B4NP2As (Amm2) was studied in PET-OMat-S (machine-learned potential), where its E_form equals -0.12 eV per atom. Within PBE, HgZnTe2 (P63mc) is found to have an E_form of -0.29 eV per atom. Within PBEsol, VWO5 (I4mm) is found to have an E_form of -2.15 eV per atom. Sc2TlBi3 (P-6m2) was studied in PBE, where its E_form equals -0.28 eV per atom. YLuO3 (R-3c) was studied in PBE (remark: doubtful: it includes the strain energy of another functional's geometry), where its E_form equals -3.38 eV per atom. Within SCAN, Rh3Ge2Se2 (R-3m) (remark: doubtful: it includes the strain energy of another functional's geometry) is found to have an E_form of -0.28 eV per atom. MnPS3 (C2/m) was studied in r2SCAN (remark: not the ground state; doubtful: it includes the strain energy of another functional's geometry), where its E_form equals -0.68 eV per atom. Within PBEsol, B2NP (R3m) is found to have an E_form of -0.33 eV per atom. Na4Mn4PAs3 (P4mm) was studied in SevenNet-l3i5 (machine-learned potential) (remark: doubtful: it relaxed to a cell whose proportions differ from the given one's by over 8%), where its E_form equals -0.35 eV per atom. Zr2CN (Imma) was studied in LDA (remark: doubtful: it includes the strain energy of another functional's geometry), where its E_form equals -1.60 eV per atom. Be3C2Ge (P6_3/mmc) was studied in PET-OMat-S (machine-learned potential), where its E_form equals 0.48 eV per atom. Within PET-OMAD-S (machine-learned potential), Pb3S2Se (P-3m1) is found to have an E_form of -0.54 eV per atom. A 2D form of GeSb2Te4 was studied in SevenNet-0 (machine-learned potential) (remark: doubtful: it includes the strain energy of another functional's geometry), where its E_form equals -0.14 eV per atom. Ni6Ag2BiSb (Pmm2) was studied in SCAN (remark: doubtful: it includes the strain energy of another functional's geometry), where its E_form equals 0.29 eV per atom. Within MACE-MPA-0+D3(BJ) (machine-learned potential), SnSiO4 (F-43m) is found to have an E_form of -2.11 eV per atom. Within PBEsol, Sr2HfZrO6 (P4/m) is found to have an E_form of -3.45 eV per atom.